Calculated properties

With DFT-PBEsol, we obtain for MgNd$_{2}$O$_{6}$Ti (space group P2$_{1}$/c, no. 14) a calculated band gap of 0.36 eV.
With r2SCAN+rVV10, we obtain for Cu$_{6}$NiSc$_{2}$ (space group C2/m, no. 12) a formation energy from the elements of -0.15 eV atom⁻¹.